SevenNet-l3i5 (machine-learned potential) predicts that Ca<sub>2</sub>CdSe<sub>3</sub> (Immm, orthorhombic) has a lowest optical phonon frequency at Γ (imaginary shown as negative) of -58.93 cm⁻¹.
HSE12s predicts that HgPbS (P3m1, trigonal) (remark: doubtful: it relaxed to a cell whose proportions differ from the given one's by over 8%) has a volume per atom of 30.1 A^3/atom.
DFT (PBEsol) gives FrRbAg<sub>2</sub>Te<sub>2</sub> (P-3m1, trigonal) (shear strain of +2.25% between the [11-20] and [1-100] directions) an E<sub>strain</sub> of 1.019 meV atom⁻¹ and a shearing stress (τ) of 0.407 GPa.
DFT (PBEsol) gives Mn<sub>2</sub>Fe<sub>3</sub> (C2/m, monoclinic) (remark: without LO-TO splitting) a highest phonon wavenumber at q = 0 (without LO–TO splitting) of 308 cm⁻¹.